Simulation summary

## WN (tungsten mononitride) [P6_3/mmc], +3% biaxial strain in the (0001) plane
DFT (PBEsol) results
perpendicular strain ε⊥ along the (0001) normal: -1.776 %

## ordered Al0.5In0.5N [R3m], +2% biaxial strain in the (0001) plane
DFT (PBEsol) results
perpendicular strain ε⊥ along the (0001) normal: -1.014 %

## ordered WSe1.75Te0.25 [P3m1], +2% biaxial strain in the (0001) plane
PBE+D3(BJ) results
perpendicular strain ε⊥ along the (0001) normal: -0.761 %

## Cu2CdSnO4 [P-3m1], +2.4% biaxial strain in the (0001) plane
DFT (PBEsol) results
perpendicular strain ε⊥ along the (0001) normal: -1.784 %